Calculated properties

Formula, Symmetry, Method, Result
La2NiCoO6, R-3, r2SCAN+U, r.m.s. amplitude of thermal vibration of O along the c-axis at T = 298 K 0.094 angstrom; 298 K rms displacement ⟨u_⊥c²⟩^(1/2) of oxygen atoms 0.086 angstrom
TlPrMo2O8, P4/nnc, DFT-r2SCAN, r.m.s. amplitude of thermal vibration of O along the c-axis at T = 298 K 0.115 angstrom; 298 K rms displacement ⟨u_⊥c²⟩^(1/2) of oxygen atoms 0.115 angstrom
HgBeS2, Pna21, DFT-r2SCAN, r.m.s. amplitude of vibration of mercury parallel to the a axis at 298 K 0.136 angstrom; root mean square displacement (RMSD) of Hg along the crystallographic b axis at 298 K 0.130 angstrom; r.m.s. amplitude of thermal vibration of Hg along the c-axis at T = 298 K 0.126 angstrom; r.m.s. amplitude of vibration of beryllium parallel to the a axis at 298 K 0.100 angstrom; root mean square displacement (RMSD) of Be along the crystallographic b axis at 298 K 0.099 angstrom; r.m.s. amplitude of thermal vibration of Be along the c-axis at T = 298 K 0.099 angstrom
SrFe(PO4)F2, "P2_1/c, #14", r2SCAN+U, r.m.s. amplitude of vibration of phosphorus parallel to the a axis at 298 K 0.066 angstrom; root mean square displacement (RMSD) of P along the crystallographic b axis at 298 K 0.074 angstrom; r.m.s. amplitude of thermal vibration of P along the c-axis at T = 298 K 0.068 angstrom; r.m.s. amplitude of vibration of oxygen parallel to the a axis at 298 K 0.096 angstrom; root mean square displacement (RMSD) of O along the crystallographic b axis at 298 K 0.097 angstrom; r.m.s. amplitude of thermal vibration of O along the c-axis at T = 298 K 0.097 angstrom
YAgSeS, "P2_1, #4", DFT-r2SCAN, r.m.s. amplitude of vibration of selenium parallel to the a axis at 298 K 0.100 angstrom; root mean square displacement (RMSD) of Se along the crystallographic b axis at 298 K 0.100 angstrom; r.m.s. amplitude of thermal vibration of Se along the c-axis at T = 298 K 0.098 angstrom; r.m.s. amplitude of vibration of sulfur parallel to the a axis at 298 K 0.100 angstrom; root mean square displacement (RMSD) of S along the crystallographic b axis at 298 K 0.099 angstrom; r.m.s. amplitude of thermal vibration of S along the c-axis at T = 298 K 0.101 angstrom
Y2ScAlO6, "P2_1/c, #14", DFT-r2SCAN, r.m.s. amplitude of vibration of yttrium parallel to the a axis at 298 K 0.066 angstrom; root mean square displacement (RMSD) of Y along the crystallographic b axis at 298 K 0.061 angstrom; r.m.s. amplitude of thermal vibration of Y along the c-axis at T = 298 K 0.067 angstrom; r.m.s. amplitude of vibration of scandium parallel to the a axis at 298 K 0.059 angstrom; root mean square displacement (RMSD) of Sc along the crystallographic b axis at 298 K 0.059 angstrom; r.m.s. amplitude of thermal vibration of Sc along the c-axis at T = 298 K 0.059 angstrom
PrV2O6(IO3), "Pbcm, #57", DFT-r2SCAN, r.m.s. amplitude of vibration of iodine parallel to the a axis at 298 K 0.075 angstrom; root mean square displacement (RMSD) of I along the crystallographic b axis at 298 K 0.091 angstrom; r.m.s. amplitude of thermal vibration of I along the c-axis at T = 298 K 0.074 angstrom; r.m.s. amplitude of vibration of oxygen parallel to the a axis at 298 K 0.107 angstrom; root mean square displacement (RMSD) of O along the crystallographic b axis at 298 K 0.120 angstrom; r.m.s. amplitude of thermal vibration of O along the c-axis at T = 298 K 0.103 angstrom
strontianite (strontium carbonate), "Pnma, #62", DFT-r2SCAN, r.m.s. amplitude of vibration of oxygen parallel to the a axis at 298 K 0.121 angstrom; root mean square displacement (RMSD) of O along the crystallographic b axis at 298 K 0.095 angstrom; r.m.s. amplitude of thermal vibration of O along the c-axis at T = 298 K 0.099 angstrom
LiCaGaN2, P21/c, DFT-r2SCAN, r.m.s. amplitude of vibration of lithium parallel to the a axis at 298 K 0.093 angstrom; root mean square displacement (RMSD) of Li along the crystallographic b axis at 298 K 0.109 angstrom; r.m.s. amplitude of thermal vibration of Li along the c-axis at T = 298 K 0.094 angstrom; r.m.s. amplitude of vibration of calcium parallel to the a axis at 298 K 0.078 angstrom; root mean square displacement (RMSD) of Ca along the crystallographic b axis at 298 K 0.073 angstrom; r.m.s. amplitude of thermal vibration of Ca along the c-axis at T = 298 K 0.070 angstrom
CsHoSiS4, "P2_12_12_1, #19", r2SCAN+rVV10, r.m.s. amplitude of vibration of cesium parallel to the a axis at 298 K 0.211 angstrom; root mean square displacement (RMSD) of Cs along the crystallographic b axis at 298 K 0.139 angstrom; r.m.s. amplitude of thermal vibration of Cs along the c-axis at T = 298 K 0.124 angstrom; r.m.s. amplitude of vibration of holmium parallel to the a axis at 298 K 0.098 angstrom; root mean square displacement (RMSD) of Ho along the crystallographic b axis at 298 K 0.100 angstrom; r.m.s. amplitude of thermal vibration of Ho along the c-axis at T = 298 K 0.110 angstrom
Na3VOS3, "Cmc2_1, #36", DFT-r2SCAN, r.m.s. amplitude of vibration of sodium parallel to the a axis at 298 K 0.154 angstrom; root mean square displacement (RMSD) of Na along the crystallographic b axis at 298 K 0.165 angstrom; r.m.s. amplitude of thermal vibration of Na along the c-axis at T = 298 K 0.156 angstrom; r.m.s. amplitude of vibration of vanadium parallel to the a axis at 298 K 0.104 angstrom; root mean square displacement (RMSD) of V along the crystallographic b axis at 298 K 0.108 angstrom; r.m.s. amplitude of thermal vibration of V along the c-axis at T = 298 K 0.107 angstrom
AgPdRhO4, "Imma, #74", DFT-r2SCAN, r.m.s. amplitude of vibration of rhodium parallel to the a axis at 298 K 0.063 angstrom; root mean square displacement (RMSD) of Rh along the crystallographic b axis at 298 K 0.077 angstrom; r.m.s. amplitude of thermal vibration of Rh along the c-axis at T = 298 K 0.065 angstrom; r.m.s. amplitude of vibration of oxygen parallel to the a axis at 298 K 0.080 angstrom; root mean square displacement (RMSD) of O along the crystallographic b axis at 298 K 0.089 angstrom; r.m.s. amplitude of thermal vibration of O along the c-axis at T = 298 K 0.080 angstrom
SrGaSn, P63/mmc, DFT-r2SCAN, r.m.s. amplitude of thermal vibration of Sr along the c-axis at T = 298 K 0.109 angstrom; 298 K rms displacement ⟨u_⊥c²⟩^(1/2) of strontium atoms 0.112 angstrom; r.m.s. amplitude of thermal vibration of Ga along the c-axis at T = 298 K 0.155 angstrom; 298 K rms displacement ⟨u_⊥c²⟩^(1/2) of gallium atoms 0.093 angstrom; r.m.s. amplitude of thermal vibration of Sn along the c-axis at T = 298 K 0.112 angstrom; 298 K rms displacement ⟨u_⊥c²⟩^(1/2) of tin atoms 0.093 angstrom
SrCoP2O7, "P2_1/c, #14", r2SCAN+U, r.m.s. amplitude of vibration of phosphorus parallel to the a axis at 298 K 0.071 angstrom; root mean square displacement (RMSD) of P along the crystallographic b axis at 298 K 0.072 angstrom; r.m.s. amplitude of thermal vibration of P along the c-axis at T = 298 K 0.072 angstrom; r.m.s. amplitude of vibration of oxygen parallel to the a axis at 298 K 0.096 angstrom; root mean square displacement (RMSD) of O along the crystallographic b axis at 298 K 0.094 angstrom; r.m.s. amplitude of thermal vibration of O along the c-axis at T = 298 K 0.094 angstrom
Ba2RuO2Se2, C2/m, DFT-r2SCAN, r.m.s. amplitude of vibration of oxygen parallel to the a axis at 298 K 0.080 angstrom; root mean square displacement (RMSD) of O along the crystallographic b axis at 298 K 0.094 angstrom; r.m.s. amplitude of thermal vibration of O along the c-axis at T = 298 K 0.108 angstrom; r.m.s. amplitude of vibration of selenium parallel to the a axis at 298 K 0.093 angstrom; root mean square displacement (RMSD) of Se along the crystallographic b axis at 298 K 0.088 angstrom; r.m.s. amplitude of thermal vibration of Se along the c-axis at T = 298 K 0.085 angstrom
Fe2P-type barium chloride, -, r2SCAN+rVV10, r.m.s. amplitude of thermal vibration of Ba along the c-axis at T = 298 K 0.120 angstrom; 298 K rms displacement ⟨u_⊥c²⟩^(1/2) of barium atoms 0.117 angstrom; r.m.s. amplitude of thermal vibration of Cl along the c-axis at T = 298 K 0.132 angstrom; 298 K rms displacement ⟨u_⊥c²⟩^(1/2) of chlorine atoms 0.131 angstrom
MgInAlTe4, "I-4, #82", r2SCAN+rVV10, r.m.s. amplitude of thermal vibration of Mg along the c-axis at T = 298 K 0.144 angstrom; 298 K rms displacement ⟨u_⊥c²⟩^(1/2) of magnesium atoms 0.132 angstrom; r.m.s. amplitude of thermal vibration of In along the c-axis at T = 298 K 0.120 angstrom; 298 K rms displacement ⟨u_⊥c²⟩^(1/2) of indium atoms 0.132 angstrom; r.m.s. amplitude of thermal vibration of Al along the c-axis at T = 298 K 0.118 angstrom; 298 K rms displacement ⟨u_⊥c²⟩^(1/2) of aluminum atoms 0.119 angstrom
Sr3VN3, "Cmcm, #63", DFT-r2SCAN, r.m.s. amplitude of vibration of nitrogen parallel to the a axis at 298 K 0.094 angstrom; root mean square displacement (RMSD) of N along the crystallographic b axis at 298 K 0.093 angstrom; r.m.s. amplitude of thermal vibration of N along the c-axis at T = 298 K 0.104 angstrom
TaMnP, "Pnma, #62", DFT-r2SCAN, r.m.s. amplitude of vibration of phosphorus parallel to the a axis at 298 K 0.059 angstrom; root mean square displacement (RMSD) of P along the crystallographic b axis at 298 K 0.057 angstrom; r.m.s. amplitude of thermal vibration of P along the c-axis at T = 298 K 0.062 angstrom
Ga2GeO4F2, "Pnma, #62", DFT-r2SCAN, r.m.s. amplitude of vibration of gallium parallel to the a axis at 298 K 0.063 angstrom; root mean square displacement (RMSD) of Ga along the crystallographic b axis at 298 K 0.060 angstrom; r.m.s. amplitude of thermal vibration of Ga along the c-axis at T = 298 K 0.066 angstrom; r.m.s. amplitude of vibration of germanium parallel to the a axis at 298 K 0.056 angstrom; root mean square displacement (RMSD) of Ge along the crystallographic b axis at 298 K 0.057 angstrom; r.m.s. amplitude of thermal vibration of Ge along the c-axis at T = 298 K 0.056 angstrom
CoIn2GeO6, "R3, #146", r2SCAN+U, r.m.s. amplitude of thermal vibration of Co along the c-axis at T = 298 K 0.080 angstrom; 298 K rms displacement ⟨u_⊥c²⟩^(1/2) of cobalt atoms 0.066 angstrom; r.m.s. amplitude of thermal vibration of In along the c-axis at T = 298 K 0.071 angstrom; 298 K rms displacement ⟨u_⊥c²⟩^(1/2) of indium atoms 0.061 angstrom; r.m.s. amplitude of thermal vibration of Ge along the c-axis at T = 298 K 0.063 angstrom; 298 K rms displacement ⟨u_⊥c²⟩^(1/2) of germanium atoms 0.057 angstrom
RbLaSe2, R-3m, r2SCAN+rVV10, r.m.s. amplitude of thermal vibration of Rb along the c-axis at T = 298 K 0.120 angstrom; 298 K rms displacement ⟨u_⊥c²⟩^(1/2) of rubidium atoms 0.140 angstrom; r.m.s. amplitude of thermal vibration of La along the c-axis at T = 298 K 0.110 angstrom; 298 K rms displacement ⟨u_⊥c²⟩^(1/2) of lanthanum atoms 0.090 angstrom; r.m.s. amplitude of thermal vibration of Se along the c-axis at T = 298 K 0.108 angstrom; 298 K rms displacement ⟨u_⊥c²⟩^(1/2) of selenium atoms 0.104 angstrom
ordered Hg0.25Zn0.75Se, "Pmn2_1, #31", r2SCAN+rVV10, r.m.s. amplitude of vibration of mercury parallel to the a axis at 298 K 0.151 angstrom; root mean square displacement (RMSD) of Hg along the crystallographic b axis at 298 K 0.156 angstrom; r.m.s. amplitude of thermal vibration of Hg along the c-axis at T = 298 K 0.149 angstrom; r.m.s. amplitude of vibration of zinc parallel to the a axis at 298 K 0.122 angstrom; root mean square displacement (RMSD) of Zn along the crystallographic b axis at 298 K 0.122 angstrom; r.m.s. amplitude of thermal vibration of Zn along the c-axis at T = 298 K 0.121 angstrom
Y6Al2SiS14, "P3, #143", DFT-r2SCAN, r.m.s. amplitude of thermal vibration of Y along the c-axis at T = 298 K 0.100 angstrom; 298 K rms displacement ⟨u_⊥c²⟩^(1/2) of yttrium atoms 0.088 angstrom; r.m.s. amplitude of thermal vibration of Al along the c-axis at T = 298 K 0.092 angstrom; 298 K rms displacement ⟨u_⊥c²⟩^(1/2) of aluminum atoms 0.087 angstrom; r.m.s. amplitude of thermal vibration of Si along the c-axis at T = 298 K 0.074 angstrom; 298 K rms displacement ⟨u_⊥c²⟩^(1/2) of silicon atoms 0.084 angstrom
PdSnF6, P-31c, DFT-r2SCAN, r.m.s. amplitude of thermal vibration of Pd along the c-axis at T = 298 K 0.086 angstrom; 298 K rms displacement ⟨u_⊥c²⟩^(1/2) of palladium atoms 0.092 angstrom; r.m.s. amplitude of thermal vibration of Sn along the c-axis at T = 298 K 0.080 angstrom; 298 K rms displacement ⟨u_⊥c²⟩^(1/2) of tin atoms 0.087 angstrom; r.m.s. amplitude of thermal vibration of F along the c-axis at T = 298 K 0.127 angstrom; 298 K rms displacement ⟨u_⊥c²⟩^(1/2) of fluorine atoms 0.119 angstrom
Sr3AlSb3, "Cmce, #64", r2SCAN+rVV10, r.m.s. amplitude of vibration of strontium parallel to the a axis at 298 K 0.118 angstrom; root mean square displacement (RMSD) of Sr along the crystallographic b axis at 298 K 0.117 angstrom; r.m.s. amplitude of thermal vibration of Sr along the c-axis at T = 298 K 0.113 angstrom; r.m.s. amplitude of vibration of aluminum parallel to the a axis at 298 K 0.104 angstrom; root mean square displacement (RMSD) of Al along the crystallographic b axis at 298 K 0.101 angstrom; r.m.s. amplitude of thermal vibration of Al along the c-axis at T = 298 K 0.103 angstrom
AgAlSiTe4, "I-4, #82", r2SCAN+rVV10, r.m.s. amplitude of thermal vibration of Ag along the c-axis at T = 298 K 0.150 angstrom; 298 K rms displacement ⟨u_⊥c²⟩^(1/2) of silver atoms 0.148 angstrom; r.m.s. amplitude of thermal vibration of Al along the c-axis at T = 298 K 0.113 angstrom; 298 K rms displacement ⟨u_⊥c²⟩^(1/2) of aluminum atoms 0.122 angstrom; r.m.s. amplitude of thermal vibration of Si along the c-axis at T = 298 K 0.105 angstrom; 298 K rms displacement ⟨u_⊥c²⟩^(1/2) of silicon atoms 0.107 angstrom
strontium dodecahydro-closo-dodecaborate, "P31c, #159", DFT-r2SCAN, r.m.s. amplitude of thermal vibration of Sr along the c-axis at T = 298 K 0.114 angstrom; 298 K rms displacement ⟨u_⊥c²⟩^(1/2) of strontium atoms 0.127 angstrom; r.m.s. amplitude of thermal vibration of B along the c-axis at T = 298 K 0.119 angstrom; 298 K rms displacement ⟨u_⊥c²⟩^(1/2) of boron atoms 0.123 angstrom; r.m.s. amplitude of thermal vibration of H along the c-axis at T = 298 K 0.176 angstrom; 298 K rms displacement ⟨u_⊥c²⟩^(1/2) of hydrogen atoms 0.184 angstrom
V4SiTe4, Pbam, r2SCAN+rVV10, r.m.s. amplitude of vibration of vanadium parallel to the a axis at 298 K 0.086 angstrom; root mean square displacement (RMSD) of V along the crystallographic b axis at 298 K 0.088 angstrom; r.m.s. amplitude of thermal vibration of V along the c-axis at T = 298 K 0.081 angstrom; r.m.s. amplitude of vibration of silicon parallel to the a axis at 298 K 0.083 angstrom; root mean square displacement (RMSD) of Si along the crystallographic b axis at 298 K 0.083 angstrom; r.m.s. amplitude of thermal vibration of Si along the c-axis at T = 298 K 0.065 angstrom
Ag6SnF12, "R-3, #148", DFT-r2SCAN, r.m.s. amplitude of thermal vibration of Ag along the c-axis at T = 298 K 0.134 angstrom; 298 K rms displacement ⟨u_⊥c²⟩^(1/2) of silver atoms 0.145 angstrom; r.m.s. amplitude of thermal vibration of Sn along the c-axis at T = 298 K 0.108 angstrom; 298 K rms displacement ⟨u_⊥c²⟩^(1/2) of tin atoms 0.115 angstrom; r.m.s. amplitude of thermal vibration of F along the c-axis at T = 298 K 0.180 angstrom; 298 K rms displacement ⟨u_⊥c²⟩^(1/2) of fluorine atoms 0.179 angstrom
C2H3K2O5P, "P2_1/c, #14", r2SCAN+rVV10, r.m.s. amplitude of vibration of oxygen parallel to the a axis at 298 K 0.130 angstrom; root mean square displacement (RMSD) of O along the crystallographic b axis at 298 K 0.138 angstrom; r.m.s. amplitude of thermal vibration of O along the c-axis at T = 298 K 0.155 angstrom
SrHf(BO3)2, "R-3, #148", DFT-r2SCAN, r.m.s. amplitude of thermal vibration of O along the c-axis at T = 298 K 0.109 angstrom; 298 K rms displacement ⟨u_⊥c²⟩^(1/2) of oxygen atoms 0.088 angstrom